Relaxed structures from a DFT study of Cu on Si's site at the Si core of the Lomer edge dislocation in SiC (F-43m)

They can include metastable forms and reference structures, such as a clean host or a free molecule. Learned potentials proposed many of the starting structures, and made any amorphous part.

The defect in the dipole's cell (C280CuSi279, net moment 1 μB), relaxed in r2SCAN:
560
Lattice="15.3561 -15.482 -1.5404 15.3562 15.482 1.5401 0 0 12.3218" pbc="T T T"
Si 15.315 -13.821 0
C 13.916 -12.654 0
C 16.969 -12.725 0.001
Si 15.748 -9.399 0
Si 18.828 -9.442 0
Si 12.738 -9.322 -0.001
Si 9.728 -9.209 -0.001
C 20.432 -8.351 0
C 14.277 -8.267 0
C 17.313 -8.305 0
C 8.187 -8.196 -0.001
C 11.271 -8.21 -0.001
Si 6.652 -5.161 0.002
Si 9.726 -5.17 0.004
Si 12.736 -5.078 0.002
Si 15.732 -4.992 0.001
Si 18.82 -4.949 0
Si 21.966 -4.878 0
Si 25.123 -4.878 0
C 8.195 -4.187 0.008
C 5.182 -4.059 0.006
C 11.197 -4.066 0.004
C 14.164 -3.91 0.002
C 17.213 -3.861 0
C 20.338 -3.79 0
C 26.75 -3.79 0
C 23.544 -3.692 0
Si 9.335 -1.032 0.022
Si 4.184 -0.675 0.003
Si 12.192 -0.674 0.004
Si 1.129 -0.583 0.001
Si 15.246 -0.583 0.002
Si 18.352 -0.516 0.001
Si 28.735 -0.516 0
Si 21.549 -0.365 0
Si 25.538 -0.365 0
Si 7.044 -1.027 0.056
C 15.068 -14.907 1.541
Si 14.074 -11.566 1.54
Si 17.123 -11.632 1.54
C 18.758 -10.557 1.54
C 15.664 -10.49 1.54
C 12.678 -10.377 1.54
Si 8.187 -7.186 1.541
Si 11.274 -7.193 1.541
Si 14.289 -7.2 1.541
Si 17.326 -7.194 1.541
Si 20.435 -7.202 1.54
Si 23.544 -7.205 1.54
C 6.641 -6.18 1.541
C 9.738 -6.185 1.542
C 12.779 -6.123 1.541
C 15.788 -6.084 1.541
C 18.866 -6.074 1.54
C 21.988 -6.034 1.54
Si 8.187 -3.178 1.546
Si 5.257 -3.015 1.546
Si 11.126 -3.022 1.545
Si 14.04 -2.823 1.541
Si 17.095 -2.759 1.541
Si 20.255 -2.666 1.541
Si 26.833 -2.666 1.54
Si 23.544 -2.536 1.54
C 9.608 -2.055 1.546
C 3.934 -1.758 1.541
C 12.444 -1.76 1.54
C 15.463 -1.671 1.541
C 18.557 -1.612 1.54
C 28.53 -1.612 1.54
C 21.77 -1.48 1.54
C 25.317 -1.48 1.541
Si 6.23 1.444 1.547
Si 10.14 1.438 1.544
Si 3.049 1.599 1.541
Si 13.325 1.598 1.542
Si 16.416 1.662 1.541
Si 19.437 1.758 1.541
Si 27.649 1.757 1.54
Si 22.254 2.084 1.54
Si 24.832 2.084 1.54
C 8.187 2.415 1.543
C 4.778 2.663 1.544
C 11.594 2.657 1.542
C 14.761 2.757 1.54
C 17.813 2.829 1.54
C 20.7 3.047 1.54
C 26.386 3.046 1.54
C 23.543 3.321 1.54
Si 6.622 5.949 1.541
Si 9.753 5.949 1.541
Si 12.902 6.04 1.54
Si 15.984 6.085 1.539
Si 18.994 6.163 1.539
Si 22.001 6.274 1.54
C 8.188 7.114 1.541
C 11.3 7.131 1.54
C 14.417 7.177 1.54
C 17.455 7.218 1.538
C 20.461 7.275 1.539
Si 19 10.412 1.541
Si 12.913 10.535 1.541
Si 16.002 10.494 1.541
C 14.518 11.622 1.541
C 17.569 11.576 1.541
C 6.776 -2.048 1.572
Si 15.315 -13.821 3.081
C 13.916 -12.654 3.081
C 16.969 -12.725 3.08
Si 15.749 -9.4 3.081
Si 18.828 -9.442 3.081
Si 12.739 -9.324 3.081
Si 9.729 -9.21 3.081
C 20.432 -8.351 3.081
C 14.278 -8.268 3.081
C 17.314 -8.305 3.081
C 8.188 -8.199 3.081
C 11.273 -8.213 3.081
Si 6.65 -5.165 3.081
Si 9.728 -5.17 3.081
Si 12.737 -5.077 3.081
Si 15.732 -4.991 3.081
Si 18.82 -4.948 3.081
Si 21.966 -4.878 3.081
Si 25.122 -4.878 3.081
C 8.192 -4.187 3.081
C 5.178 -4.064 3.081
C 11.2 -4.066 3.081
C 14.164 -3.908 3.081
C 17.214 -3.861 3.081
C 20.338 -3.79 3.081
C 26.749 -3.79 3.081
C 23.544 -3.692 3.081
Si 7.041 -1.034 3.081
Si 9.339 -1.04 3.081
Si 4.181 -0.676 3.081
Si 12.197 -0.677 3.081
Si 1.128 -0.583 3.081
Si 15.249 -0.583 3.081
Si 18.354 -0.516 3.081
Si 28.734 -0.516 3.081
Si 21.549 -0.365 3.081
Si 25.538 -0.365 3.081
C 5.899 0.383 3.081
C 10.481 0.376 3.081
C 2.801 0.516 3.081
C 13.575 0.514 3.081
C 16.663 0.576 3.081
C 19.76 0.672 3.081
C 27.327 0.672 3.081
C 22.725 1.067 3.081
C 24.362 1.067 3.081
Si 8.188 3.583 3.081
Si 4.905 3.768 3.081
Si 11.467 3.764 3.081
Si 14.607 3.851 3.081
Si 17.657 3.918 3.08
Si 20.608 4.099 3.08
Si 26.478 4.098 3.08
Si 23.543 4.286 3.08
C 6.596 4.788 3.081
C 9.779 4.787 3.081
C 12.971 4.922 3.081
C 16.066 4.992 3.08
C 19.053 5.107 3.08
C 22.013 5.268 3.08
C 25.074 5.268 3.08
Si 11.297 8.28 3.081
Si 14.407 8.289 3.081
Si 17.444 8.285 3.08
Si 20.459 8.294 3.081
C 9.743 9.448 3.081
C 12.865 9.408 3.081
C 15.944 9.399 3.081
C 18.953 9.362 3.08
Si 14.638 12.724 3.081
Si 17.695 12.661 3.081
C 16.27 13.812 3.081
C 15.069 -14.907 4.621
Si 14.075 -11.567 4.622
Si 17.125 -11.634 4.621
C 18.761 -10.561 4.621
C 15.665 -10.492 4.621
C 12.678 -10.377 4.622
Si 8.187 -7.186 4.621
Si 11.274 -7.193 4.621
Si 14.289 -7.2 4.621
Si 17.326 -7.194 4.621
Si 20.435 -7.203 4.621
Si 23.544 -7.205 4.621
C 6.641 -6.18 4.621
C 9.738 -6.185 4.62
C 12.779 -6.123 4.621
C 15.788 -6.084 4.621
C 18.867 -6.075 4.621
C 21.988 -6.034 4.621
Si 8.187 -3.177 4.616
Si 5.257 -3.014 4.615
Si 11.126 -3.021 4.617
Si 14.04 -2.823 4.62
Si 17.095 -2.759 4.621
Si 20.255 -2.666 4.621
Si 26.833 -2.666 4.621
Si 23.544 -2.536 4.621
C 9.608 -2.055 4.616
C 6.776 -2.047 4.59
C 3.933 -1.758 4.62
C 12.444 -1.76 4.621
C 15.462 -1.671 4.621
C 18.557 -1.612 4.621
C 28.53 -1.612 4.621
C 21.77 -1.48 4.621
C 25.317 -1.48 4.621
Si 6.23 1.444 4.614
Si 10.14 1.438 4.617
Si 3.049 1.599 4.62
Si 13.325 1.599 4.62
Si 16.416 1.662 4.621
Si 19.437 1.758 4.621
Si 27.649 1.757 4.621
Si 22.254 2.085 4.621
Si 24.832 2.084 4.621
C 8.187 2.415 4.619
C 4.777 2.663 4.617
C 11.594 2.657 4.62
C 14.761 2.757 4.621
C 17.813 2.829 4.621
C 20.7 3.047 4.621
C 26.386 3.047 4.621
C 23.543 3.321 4.621
Si 6.622 5.949 4.62
Si 9.753 5.949 4.621
Si 12.902 6.04 4.622
Si 15.983 6.084 4.622
Si 18.993 6.162 4.621
Si 22.001 6.273 4.621
C 8.188 7.114 4.621
C 11.299 7.131 4.621
C 14.416 7.177 4.622
C 17.454 7.216 4.621
C 20.46 7.273 4.621
Si 18.997 10.408 4.621
Si 12.913 10.535 4.621
Si 16.001 10.493 4.621
C 14.518 11.622 4.621
C 17.569 11.575 4.621
Si 7.044 -1.027 6.106
Si 9.335 -1.032 6.14
C 5.896 0.384 6.141
Si 15.317 -13.822 6.161
C 13.918 -12.655 6.162
C 16.972 -12.728 6.161
Si 15.749 -9.4 6.162
Si 18.829 -9.445 6.162
Si 12.738 -9.323 6.162
Si 9.728 -9.209 6.162
C 20.432 -8.353 6.162
C 14.277 -8.268 6.162
C 17.315 -8.306 6.162
C 8.187 -8.196 6.163
C 11.271 -8.21 6.163
Si 6.652 -5.161 6.159
Si 9.726 -5.17 6.158
Si 12.736 -5.078 6.16
Si 15.732 -4.992 6.161
Si 18.82 -4.949 6.161
Si 21.966 -4.878 6.161
Si 25.122 -4.878 6.161
C 8.195 -4.187 6.154
C 5.182 -4.059 6.155
C 11.197 -4.066 6.158
C 14.164 -3.91 6.16
C 17.213 -3.861 6.161
C 20.338 -3.79 6.161
C 26.749 -3.79 6.161
C 23.544 -3.692 6.161
Si 4.184 -0.675 6.158
Si 12.192 -0.674 6.157
Si 1.129 -0.583 6.161
Si 15.246 -0.582 6.16
Si 18.352 -0.515 6.161
Si 28.735 -0.516 6.161
Si 21.549 -0.365 6.161
Si 25.538 -0.365 6.161
C 10.476 0.38 6.159
C 2.802 0.515 6.16
C 13.572 0.515 6.161
C 16.66 0.576 6.161
C 19.758 0.672 6.161
C 27.327 0.672 6.161
C 22.724 1.068 6.161
C 24.361 1.067 6.161
Si 8.185 3.584 6.157
Si 4.91 3.762 6.159
Si 11.461 3.76 6.162
Si 14.604 3.849 6.162
Si 17.655 3.917 6.162
Si 20.607 4.099 6.162
Si 26.478 4.098 6.162
Si 23.543 4.286 6.162
C 6.596 4.787 6.16
C 9.777 4.787 6.16
C 12.967 4.919 6.163
C 16.064 4.991 6.163
C 19.052 5.107 6.162
C 22.012 5.268 6.162
C 25.074 5.267 6.162
Si 11.297 8.28 6.161
Si 14.406 8.289 6.162
Si 17.444 8.286 6.162
Si 20.459 8.294 6.162
C 9.743 9.448 6.161
C 12.865 9.408 6.162
C 15.944 9.399 6.162
C 18.953 9.362 6.162
Si 14.638 12.724 6.161
Si 17.694 12.661 6.161
C 16.27 13.812 6.161
C 6.79 -2.04 7.568
C 15.071 -14.907 7.702
Si 14.075 -11.567 7.702
Si 17.126 -11.635 7.701
C 18.763 -10.564 7.701
C 15.666 -10.492 7.702
C 12.678 -10.377 7.702
Si 8.186 -7.182 7.703
Si 11.271 -7.189 7.703
Si 14.287 -7.199 7.702
Si 17.326 -7.195 7.701
Si 20.435 -7.204 7.701
Si 23.544 -7.206 7.701
C 6.642 -6.172 7.704
C 9.734 -6.176 7.704
C 12.777 -6.121 7.702
C 15.787 -6.084 7.701
C 18.867 -6.075 7.701
C 21.988 -6.034 7.701
Si 8.175 -3.162 7.689
Si 5.265 -2.993 7.689
Si 11.13 -3.03 7.695
Si 14.043 -2.829 7.699
Si 17.095 -2.76 7.701
Si 20.255 -2.666 7.701
Si 26.833 -2.666 7.701
Si 23.544 -2.536 7.701
C 9.606 -2.05 7.682
C 3.93 -1.754 7.698
C 12.443 -1.766 7.696
C 15.459 -1.671 7.701
C 18.555 -1.611 7.701
C 28.531 -1.612 7.701
C 21.769 -1.48 7.701
C 25.317 -1.48 7.701
Si 6.244 1.41 7.692
Si 10.091 1.447 7.686
Si 3.054 1.595 7.702
Si 13.307 1.599 7.698
Si 16.409 1.662 7.701
Si 19.434 1.758 7.701
Si 27.65 1.757 7.701
Si 22.253 2.084 7.701
Si 24.832 2.084 7.702
C 8.191 2.414 7.692
C 11.574 2.647 7.704
C 4.785 2.653 7.698
C 14.75 2.753 7.703
C 17.809 2.828 7.702
C 20.698 3.046 7.702
C 26.386 3.046 7.702
C 23.542 3.321 7.702
Si 6.622 5.946 7.701
Si 9.752 5.948 7.701
Si 12.901 6.039 7.702
Si 15.983 6.085 7.703
Si 18.993 6.163 7.703
Si 22.001 6.274 7.702
C 8.187 7.113 7.702
C 11.298 7.131 7.702
C 14.416 7.177 7.702
C 17.454 7.218 7.703
C 20.46 7.275 7.703
Si 19 10.412 7.701
Si 12.913 10.535 7.702
Si 16.002 10.494 7.701
C 14.518 11.622 7.701
C 17.569 11.576 7.701
Si 15.317 -13.822 9.242
C 13.918 -12.655 9.242
C 16.972 -12.728 9.242
Si 15.748 -9.4 9.241
Si 18.829 -9.445 9.241
Si 12.737 -9.323 9.242
Si 9.728 -9.209 9.242
C 20.432 -8.353 9.241
C 14.277 -8.267 9.242
C 17.314 -8.306 9.241
C 8.187 -8.196 9.242
C 11.27 -8.21 9.242
Si 9.716 -5.157 9.242
Si 6.651 -5.149 9.242
Si 12.734 -5.077 9.242
Si 15.731 -4.992 9.241
Si 18.82 -4.949 9.241
Si 21.966 -4.878 9.241
Si 25.123 -4.878 9.242
C 8.185 -4.157 9.242
C 11.194 -4.059 9.242
C 5.193 -4.031 9.242
C 14.162 -3.909 9.242
C 17.213 -3.861 9.242
C 20.338 -3.79 9.241
C 26.75 -3.79 9.242
C 23.544 -3.692 9.242
Cu 6.987 -1.146 9.242
Si 9.362 -1.138 9.242
Si 4.197 -0.686 9.241
Si 12.195 -0.715 9.242
Si 1.131 -0.584 9.242
Si 15.24 -0.589 9.242
Si 18.349 -0.517 9.242
Si 28.735 -0.516 9.242
Si 21.548 -0.365 9.242
Si 25.538 -0.365 9.242
C 5.849 0.419 9.241
C 10.337 0.384 9.242
C 2.807 0.512 9.242
C 13.537 0.517 9.242
C 16.649 0.577 9.242
C 19.754 0.672 9.242
C 27.328 0.671 9.242
C 22.723 1.067 9.242
C 24.361 1.067 9.242
Si 8.186 3.579 9.242
Si 4.912 3.754 9.242
Si 11.457 3.759 9.242
Si 14.601 3.849 9.242
Si 17.654 3.917 9.242
Si 20.607 4.099 9.242
Si 26.478 4.098 9.242
Si 23.542 4.286 9.242
C 6.598 4.782 9.242
C 9.775 4.786 9.242
C 12.964 4.918 9.242
C 16.062 4.99 9.242
C 19.051 5.106 9.242
C 22.012 5.267 9.242
C 25.074 5.267 9.242
Si 11.297 8.28 9.242
Si 14.407 8.29 9.242
Si 17.448 8.29 9.243
Si 20.461 8.299 9.243
C 9.743 9.448 9.242
C 12.865 9.408 9.242
C 15.945 9.401 9.242
C 18.958 9.37 9.244
Si 14.639 12.724 9.242
Si 17.696 12.663 9.241
C 16.27 13.812 9.241
C 15.069 -14.907 10.782
Si 14.074 -11.567 10.782
Si 17.125 -11.634 10.781
C 18.761 -10.561 10.781
C 15.665 -10.492 10.781
C 12.678 -10.377 10.781
Si 8.186 -7.182 10.781
Si 11.271 -7.189 10.781
Si 14.287 -7.199 10.782
Si 17.325 -7.194 10.781
Si 20.435 -7.203 10.781
Si 23.544 -7.205 10.782
C 6.642 -6.172 10.78
C 9.734 -6.176 10.78
C 12.777 -6.121 10.782
C 15.787 -6.084 10.782
C 18.866 -6.075 10.781
C 21.988 -6.034 10.782
Si 8.176 -3.163 10.795
Si 5.266 -2.993 10.795
Si 11.131 -3.031 10.789
Si 14.043 -2.829 10.784
Si 17.095 -2.76 10.782
Si 20.255 -2.666 10.782
Si 26.834 -2.666 10.782
Si 23.544 -2.537 10.782
C 9.607 -2.051 10.802
C 3.93 -1.754 10.785
C 12.443 -1.766 10.787
C 15.459 -1.671 10.783
C 18.555 -1.612 10.782
C 28.531 -1.612 10.782
C 21.769 -1.48 10.782
C 25.317 -1.48 10.782
Si 6.245 1.41 10.79
Si 10.091 1.447 10.797
Si 3.054 1.595 10.782
Si 13.307 1.599 10.786
Si 16.409 1.662 10.783
Si 19.434 1.757 10.782
Si 27.65 1.756 10.782
Si 22.253 2.084 10.782
Si 24.832 2.084 10.782
C 8.192 2.413 10.791
C 11.574 2.647 10.78
C 4.786 2.653 10.785
C 14.75 2.753 10.781
C 17.809 2.828 10.782
C 20.698 3.046 10.782
C 26.386 3.046 10.782
C 23.542 3.32 10.782
Si 6.622 5.946 10.782
Si 9.752 5.948 10.782
Si 12.901 6.039 10.781
Si 15.983 6.085 10.782
Si 18.994 6.163 10.782
Si 22.001 6.274 10.782
C 8.187 7.113 10.782
C 11.299 7.131 10.782
C 14.416 7.177 10.782
C 17.455 7.218 10.782
C 20.461 7.275 10.782
Si 19.009 10.426 10.782
Si 12.914 10.535 10.782
Si 16.005 10.496 10.782
C 14.52 11.623 10.782
C 17.572 11.58 10.782
C 6.79 -2.041 10.916
C 5.897 0.384 12.342
C 10.476 0.38 12.325
C 2.802 0.515 12.324
C 13.572 0.514 12.322
C 16.66 0.575 12.322
C 19.758 0.672 12.322
C 27.327 0.672 12.322
C 22.724 1.067 12.322
C 24.362 1.067 12.322
Si 8.185 3.584 12.326
Si 4.91 3.762 12.324
Si 11.461 3.76 12.322
Si 14.604 3.849 12.322
Si 17.655 3.917 12.322
Si 20.608 4.099 12.322
Si 26.478 4.098 12.322
Si 23.543 4.286 12.322
C 6.596 4.787 12.324
C 9.777 4.787 12.323
C 12.967 4.919 12.32
C 16.064 4.991 12.321
C 19.052 5.106 12.321
C 22.012 5.267 12.322
C 25.074 5.267 12.322
Si 11.297 8.28 12.322
Si 14.408 8.29 12.322
Si 17.448 8.29 12.32
Si 20.461 8.298 12.321
C 9.743 9.448 12.322
C 12.866 9.408 12.322
C 15.946 9.401 12.322
C 18.958 9.37 12.319
Si 14.639 12.724 12.322
Si 17.697 12.663 12.323
C 16.27 13.812 12.323
